restructured clean m-HfO<sub>2</sub>(001) after adsorption of 2.8 HF molecules per nm² (lateral cell area of 1.05 nm²) was studied in r2SCAN+rVV10 (remark: a rebuilt layer, which a real surface needn't reach), where its ΔE<sub>vac</sub> vs. the unmodified surface (referenced to the potential deep in the slab) equals -0.59 eV.